Computed values

At the GGA-PBEsol level, monoclinic Al$_2$Ga$_3$BN$_6$ (Cm) (under 6 GPa) shows an electron band mass of 0.29 m0.